Computed values

crystal  symmetry  theory  bulk modulus [GPa]
orthorhombic NiSn2  Cmce  DFT (r2SCAN)  95
orthorhombic ThCuAu8  Cmcm  DFT (r2SCAN)  134
triclinic NaSr4GdYAl(BO3)6  P1  DFT (r2SCAN)  92
monoclinic Ti2WO7  P2_1/m  r2SCAN+rVV10  107
cubic Ni3AuN  Pm-3m  DFT-PBEsol  238
hexagonal CsTi12B6O6N6  P-62m  r2SCAN+rVV10  124
BaIrO3  Pnma  DFT (r2SCAN)  78
monoclinic Be2Au4O5(OH)3F3  P2_1/m  r2SCAN+rVV10  99
tetragonal KHf2N3  I4/mmm  DFT (r2SCAN)  161
monoclinic AgPH2S  P2_1/c  DFT (r2SCAN)  23
LiMg3InTe5  P1  r2SCAN+rVV10  34
rhombohedral YHf2N2  R-3m  DFT (r2SCAN)  183